First-principles data

wurtzite NH4F
functional: BSE on r2SCAN
N K-edge XLD: 0.703 Mb
BSE core-exciton binding energy of the first N K-edge peak: 0.3 eV

triclinic H3F4NO2 [#1]
functional: BSE on r2SCAN
N K-edge XLD: 22.029 Mb
BSE core-exciton binding energy of the first N K-edge peak: 9.0 eV